{"formula": "O diffusion along the bcc Mo Σ3[1-10](112) STGB", "xc": "RPBE", "remark": "the same calculation in r2SCAN missed its lab check", "segregation energy referenced to the solute's lowest-energy site in bulk Mo (negative values favor segregation) [eV]": -1.48}